Compound & Method & VL shift on addition of the two-dimensional layer [eV] \\
\hline
MoSe2 monolayer in contact with Zn(10-10) & r2SCAN+rVV10 & 0.122 \\